Computed values

At the r2SCAN + spin-orbit coupling level, C6H4N3Cl [P-1] shows a valence-band spin splitting of 0.00 meV, a spin-splitting parameter α of the valence band of 0.00 eV Å, a SOC-induced conduction-band spin splitting of 0.00 meV and a spin-splitting parameter α of the conduction band of 0.00 eV Å.

According to r2SCAN + spin-orbit coupling, Sc2CBr2 [P-3m1] has a valence-band spin splitting of 0.00 meV, a spin-splitting parameter α of the valence band of 0.00 eV Å, a SOC-induced conduction-band spin splitting of 0.00 meV and a spin-splitting parameter α of the conduction band of 0.00 eV Å.

According to r2SCAN + spin-orbit coupling, Li5NpO6 [C2/m] has a valence-band spin splitting of 0.00 meV, a spin-splitting parameter α of the valence band of 0.00 eV Å, a SOC-induced conduction-band spin splitting of 0.00 meV and a spin-splitting parameter α of the conduction band of 0.00 eV Å.

At the r2SCAN + spin-orbit coupling level, RbCuHfSe3 [P21/m] shows a valence-band spin splitting of 0.00 meV, a spin-splitting parameter α of the valence band of 0.00 eV Å, a SOC-induced conduction-band spin splitting of 0.00 meV and a spin-splitting parameter α of the conduction band of 0.00 eV Å.

According to r2SCAN + spin-orbit coupling, Cd2Cl6Pb [P-31m] has a valence-band spin splitting of 0.00 meV, a spin-splitting parameter α of the valence band of 0.00 eV Å, a SOC-induced conduction-band spin splitting of 0.00 meV and a spin-splitting parameter α of the conduction band of 0.00 eV Å.

At the r2SCAN + spin-orbit coupling level, CaNiO3 [P6_3mc] shows a valence-band spin splitting of 0.00 meV and a SOC-induced conduction-band spin splitting of 0.00 meV.

At the r2SCAN + spin-orbit coupling level, B2LuO6Rb3 [P-3m1] shows a valence-band spin splitting of 0.00 meV, a spin-splitting parameter α of the valence band of 0.00 eV Å, a SOC-induced conduction-band spin splitting of 0.00 meV and a spin-splitting parameter α of the conduction band of 0.00 eV Å.

At the r2SCAN + spin-orbit coupling level, Al2O7PbSb2 [R32] shows a valence-band spin splitting of 0.00 meV, a spin-splitting parameter α of the valence band of 0.07 eV Å and a SOC-induced conduction-band spin splitting of 36 meV.

At the r2SCAN + spin-orbit coupling level, OPYZn [P4/nmm] shows a valence-band spin splitting of 0.00 meV, a spin-splitting parameter α of the valence band of 0.00 eV Å, a SOC-induced conduction-band spin splitting of 0.00 meV and a spin-splitting parameter α of the conduction band of 0.00 eV Å.

According to r2SCAN + spin-orbit coupling, BaGeS2 [P2_1/c] has a valence-band spin splitting of 0.00 meV, a spin-splitting parameter α of the valence band of 0.00 eV Å, a SOC-induced conduction-band spin splitting of 0.00 meV and a spin-splitting parameter α of the conduction band of 0.00 eV Å.

According to r2SCAN + spin-orbit coupling, Cl12Mg3Rb4Sn [Im-3m] has a valence-band spin splitting of 0.00 meV, a spin-splitting parameter α of the valence band of 0.00 eV Å, a SOC-induced conduction-band spin splitting of 0.00 meV and a spin-splitting parameter α of the conduction band of 0.00 eV Å.

At the r2SCAN + spin-orbit coupling level, Rh2Te2IBr [Cm] shows a valence-band spin splitting of 0.00 meV, a spin-splitting parameter α of the valence band of 0.12 eV Å and a SOC-induced conduction-band spin splitting of 13 meV.

According to r2SCAN + spin-orbit coupling, Se4SiSr2 [Pnma] has a valence-band spin splitting of 0.00 meV, a spin-splitting parameter α of the valence band of 0.00 eV Å, a SOC-induced conduction-band spin splitting of 0.00 meV and a spin-splitting parameter α of the conduction band of 0.00 eV Å.

At the r2SCAN + spin-orbit coupling level, Na5Br4Cl [Immm] shows a valence-band spin splitting of 0.00 meV, a spin-splitting parameter α of the valence band of 0.00 eV Å, a SOC-induced conduction-band spin splitting of 0.00 meV and a spin-splitting parameter α of the conduction band of 0.00 eV Å.

According to r2SCAN + spin-orbit coupling, Mg9Si5 [R32] has a valence-band spin splitting of 0.00 meV and a SOC-induced conduction-band spin splitting of 1 meV.

According to r2SCAN + spin-orbit coupling, AlNa5S4 [P2_1/m] has a valence-band spin splitting of 0.00 meV, a spin-splitting parameter α of the valence band of 0.00 eV Å, a SOC-induced conduction-band spin splitting of 0.00 meV and a spin-splitting parameter α of the conduction band of 0.00 eV Å.

At the r2SCAN + spin-orbit coupling level, AgBi2S5Sc [Cmc2_1] shows a valence-band spin splitting of 0.00 meV, a SOC-induced conduction-band spin splitting of 72 meV and a spin-splitting parameter α of the conduction band of 0.78 eV Å.

According to r2SCAN + spin-orbit coupling, AsCdCl6Rb [P312] has a valence-band spin splitting of 5 meV and a SOC-induced conduction-band spin splitting of 170 meV.

According to r2SCAN + spin-orbit coupling, Ca2N4NaTc [Pmn2_1] has a valence-band spin splitting of 0.00 meV and a SOC-induced conduction-band spin splitting of 0.00 meV.

At the r2SCAN + spin-orbit coupling level, sodium hexafluoroplumbate(IV) (Na2PbF6) [P4_2/mnm] shows a valence-band spin splitting of 0.00 meV, a spin-splitting parameter α of the valence band of 0.00 eV Å, a SOC-induced conduction-band spin splitting of 0.00 meV and a spin-splitting parameter α of the conduction band of 0.00 eV Å.

According to r2SCAN + spin-orbit coupling, AlCuMg30O32 [P4/mmm] has a valence-band spin splitting of 0.00 meV, a spin-splitting parameter α of the valence band of 0.00 eV Å, a SOC-induced conduction-band spin splitting of 0.00 meV and a spin-splitting parameter α of the conduction band of 0.00 eV Å.

According to r2SCAN + spin-orbit coupling, NaInGeTe4 [I-4] has a valence-band spin splitting of 120 meV, a spin-splitting parameter α of the valence band of 0.50 eV Å, a SOC-induced conduction-band spin splitting of 0.00 meV and a spin-splitting parameter α of the conduction band of 0.14 eV Å.

According to r2SCAN + spin-orbit coupling, RbTlHg2Se4 [I222] has a valence-band spin splitting of 15 meV, a SOC-induced conduction-band spin splitting of 0.00 meV and a spin-splitting parameter α of the conduction band of 0.16 eV Å.

At the r2SCAN + spin-orbit coupling level, C15H30O4 [P1] shows a valence-band spin splitting of 0.00 meV and a SOC-induced conduction-band spin splitting of 0.00 meV.